DFT results

Task: estimate the DFT-HSE06 result for F as an interstitial at the interface of NiSi2(110) on Si(110) (1.59×10¹⁴ per cm²) (remark: another sort of site lies lower; a lone dopant may differ; an idealized interface; the same calculation in r2SCAN failed its lab check).
Answer: electron Schottky barrier height 0.25 eV and SBH for holes 0.90 eV